Crystal, Space group, System, Method, Remark, Result
"3C-SiC:Al ([Al] = 10^18.9 cm⁻³, growth temperature 1800 °C, anion share 0.8)", -, -, r2SCAN, "in holes, at the solubility limit", log10 of the doping limit in cm⁻³ 20.30
IrPt5Sn2, I4mm, -, r2SCAN, -, formation energy -0.2 eV/atom
chalcopyrite copper gallium telluride, I-42d, -, derived from a search for surface states (r2SCAN), -, "semi-local surface gap normalised to the bulk value, Eg,surf/Eg,bulk 100 %"
Ag3Mo2O8, P-1, -, r2SCAN, -, energy above the lowest-energy combination of other phases 17 meV per atom
Mo2As3, C2/m, (100) surface, "PET-MAD, on a structure that it relaxed and DFT didn't", -, carbon adatom adsorption energy Ead predicted by an ML potential on its own relaxed structure 2.77 eV; oxygen adatom adsorption energy Ead predicted by an ML potential on its own relaxed structure 0.58 eV; E_ads(C) − E_ads(O) (MLIP relaxation and energies) 2.19 eV
P2Pt3, Ibam, -, r2SCAN, -, total magnetic moment per atom 0.0 μ_B/atom
GaRe, P3m1, -, r2SCAN, -, formation energy 0.1 eV/atom
"GaN: the GaN(10−10) surface with 1 Mg and 1 O added, structure 788b47", -, -, r2SCAN, -, total energy change from the initial state -0.23 eV
Cl6Mg2NaTl, P-31m, -, HSE06, -, theoretical electronic band gap 5.7 eV
threefold-coordinated oxygen vacancy adjacent to Mg in HfO2 at Δμ(O) = −2 eV, -, -, "r2SCAN (Freysoldt)", -, defect correlation energy U 0.739 eV; EB 1.77 eV
B1 scandium monoselenide, -, -, r2SCAN+rVV10, -, total magnetic moment per atom 0.0 μ_B/atom
Ca3Cu2Ni, C2/c, -, r2SCAN, -, density ρ 3.71 g/cm³; energy above the lowest-energy combination of other phases 15 meV per atom; cohesive energy of the solid 3.21 eV/atom; density of states at the Fermi level 0.40 per eV per atom